First-principles data

According to PBEsol+D3, ordered In₀.₅Ga₀.₅P(112̄0) (space group P3m1) (film thickness 4.0 Å) has an electron affinity χ of 3.70 eV.
At the HSE06@PBE level, Pb₃SSeTe(010) (space group Imm2) (film thickness 12.6 Å) shows an electron affinity χ of 3.32 eV.
At the RPBE level, the (11-20) surface of Al2PAs (space group R3m) (11.8 Å film) shows an electron affinity χ of 4.31 eV.
According to WC, Mg₃STe₂(112̄0) (space group P3̄m1) (film thickness 10.0 Å) has an electron affinity χ of 4.31 eV.
At the HSE06@PBE level, ferroelectric LiNbO₃(112̄0) (film thickness 10.4 Å) shows an electron affinity χ of 2.84 eV. In experiments on LiNbO3 (R3c), the electron affinity is 1.5 eV.
According to PBE+D3(BJ), β-cristobalite SiO₂(110) (space group I4̄2d) (film thickness 8.8 Å) has an electron affinity χ of 4.46 eV. Experimentally, SiO2 (phase not stated) has an electron affinity of 0.9 eV.
According to hybrid DFT (HSE06), a sheet of BiInSe2Te (space group R3m) (1 layer) has an electron affinity χ of 4.71 eV.
At the DFT (PBEsol) level, rocksalt LiCl(001) (space group Fm3̄m) (film thickness 7.6 Å) shows an electron affinity χ of 1.20 eV.